{"formula": "Zn2CuTi3", "sg": "P4/mmm, no. 123", "case": "neutral Ti vacancy (next to 4 Cu, 4 Ti and 4 Zn), 24 atoms per supercell, pure elements as reference", "xc": "HSE", "remark": "doubtful: it includes the strain energy of another functional's geometry", "formation enthalpy [eV]": 2.0}
{"formula": "CrIr3", "sg": "Pm-3m", "case": "Pt substituting for Cr, 25% Pt", "xc": "rMGGAC", "density of electronic states g(E) within roughly 0.4 eV on either side of the Fermi level [states/eV per atom]": 0.780, "spin polarisation in the vicinity of the Fermi level [%]": 19.57, "net spin magnetic moment per cell [μB]": 3.829, "largest on-site spin moment [μB]": 2.669}
{"formula": "InLi2RbCl6", "sg": "R-3, no. 148", "case": "(11-20) surface, 12.7-Å-thick slab", "xc": "r²SCAN", "γ_surf [J/m²]": 0.2}
{"formula": "β-Ca3N2", "case": "(10-10) surface, 7.1-Å-thick slab", "xc": "PBEsol+D3(BJ)", "remark": "doubtful: the gap is so narrow that the bands may be crossed or inverted", "calculated minimum vertical band gap [eV]": 0.067, "experiment": "bulk Ca3N2 (α, anti-bixbyite, Ia-3): band gap 1.55 eV"}
{"formula": "Mg2SiO4", "sg": "Fd-3m, no. 227", "case": "Lu atom occupying a Mg lattice site, substituted fraction x = 1/8", "xc": "TASK", "net spin magnetic moment per cell [μB]": 0.995, "largest on-site spin moment [μB]": 0.472}
{"formula": "VAu8", "sg": "I4/mmm", "case": "(110) surface, 18.5 Å film", "xc": "r²SCAN", "remark": "not the ground state", "workfunction [eV]": 4.9}
{"formula": "Ba2SnBi2", "sg": "Immm", "case": "(001) surface, 10.2 Å film", "xc": "HSE", "density of electronic states g(E) within roughly 0.2 eV on either side of the Fermi level [states/eV per atom]": 0.416}
{"formula": "Mo2W2S5Se3", "sg": "Cm, no. 8", "case": "vanadium atom occupying a Mo lattice site (next to 3 S and 3 Se), substituted fraction x = 1/4", "xc": "optB88-vdW", "remark": "doubtful", "net spin magnetic moment per cell [μB]": 0.003, "largest on-site spin moment [μB]": 0.001}
{"formula": "NiInSb", "sg": "F-43m, no. 216", "case": "neutral Sb vacancy, 24 atoms per supercell, pure elements as reference", "xc": "r²SCAN", "remark": "doubtful", "formation enthalpy [eV]": 1.4}
{"formula": "ZnMgSe2", "sg": "I-42d, no. 122", "case": "Ag atom occupying a Mg lattice site, substituted fraction x = 1/8", "xc": "r²SCAN", "remark": "doubtful", "net spin magnetic moment per cell [μB]": 0.335, "largest on-site spin moment [μB]": 0.057}
{"formula": "WO3", "sg": "P-42_1m, no. 113", "case": "Zn atom occupying a W lattice site, substituted fraction x = 1/8", "xc": "r²SCAN", "length of lattice vector a [Å]": 7.604, "c-axis length [Å]": 3.896, "mean dopant–neighbour distance over the 6 closest atoms [Å]": 2.004, "ΔV/V (per-atom volumes) [%]": 0.973}
{"formula": "AlCr5", "sg": "Cmmm, no. 65", "xc": "N12", "remark": "doubtful", "density of electronic states g(E) within roughly 0.2 eV on either side of the Fermi level [states/eV per atom]": 0.787, "spin polarisation in the vicinity of the Fermi level [%]": 15.22, "largest on-site spin moment [μB]": 1.267}
{"formula": "Pd2RhY3Mg3", "sg": "P-62m, no. 189", "case": "(10-10) surface, 12.6-Å-thick slab", "xc": "GGA-PBEsol", "workfunction [eV]": 3.1}
{"formula": "Rh4Ir", "sg": "R-3m, no. 166", "case": "(10-11) surface, 4.6-Å-thick slab", "xc": "r²SCAN", "workfunction [eV]": 5.1}
{"formula": "Zn4PtY5", "sg": "P4/mmm, no. 123", "case": "(110) surface, 7.5-Å-thick slab", "xc": "LDA", "workfunction [eV]": 3.0}
{"formula": "Mo4W3Ta", "sg": "Pmmm, no. 47", "case": "Re atom occupying a Mo lattice site (next to 8 W), substituted fraction x = 1/16", "xc": "r²SCAN", "density of electronic states g(E) within roughly 0.4 eV on either side of the Fermi level [states/eV per atom]": 0.441}
{"formula": "Ga3Fe", "sg": "P4_2/mnm, no. 136", "case": "Co atom occupying a Fe lattice site, substituted fraction x = 1/8", "xc": "AM05", "remark": "doubtful: it includes the strain energy of another functional's geometry", "substitution energy E_sub [eV]": 0.0}
{"formula": "V2SiN2S2", "sg": "P-6m2, no. 187", "case": "neutral S vacancy, supercell of 28 atoms", "xc": "mBJ", "calculated E_LUMO − E_HOMO [eV]": 0.000}
{"formula": "HgTi", "case": "thin film exposing the (101) face, ≈14 Å thick, Hg → Cd substitution at the outermost Hg sites", "xc": "HSE", "total magnetic moment per atom [μB per atom]": 0.7}
{"formula": "BaNb4O6", "sg": "P4/mmm", "xc": "GGA-PBEsol", "density of electronic states g(E) within roughly 0.4 eV on either side of the Fermi level [states/eV per atom]": 0.266}
{"formula": "Cu2Rh", "sg": "P-3m1, no. 164", "case": "Co atom occupying a Rh lattice site, substituted fraction x = 1/9", "xc": "HSE", "density of electronic states g(E) within roughly 0.4 eV on either side of the Fermi level [states/eV per atom]": 0.373, "spin polarisation in the vicinity of the Fermi level [%]": -17.54, "net spin magnetic moment per cell [μB]": 4.075, "largest on-site spin moment [μB]": 2.297}
{"formula": "PtCo", "case": "thin film exposing the (001) face, thickness ≈ 7 Å", "xc": "LDA", "calculated E_g [eV]": 0.0}
{"formula": "Ti2VSi2Ge", "sg": "Cmmm", "case": "neutral V-on-Ge antisite, 36-atom cell, from the pure elements", "xc": "PET-OMAD-S (machine-learned potential)", "formation enthalpy [eV]": 0.5}
{"formula": "Y2MgTe4", "sg": "C2/m, no. 12", "case": "(110) surface, 12.2-Å-thick slab", "xc": "HISS", "ionization potential [eV]": 6.0}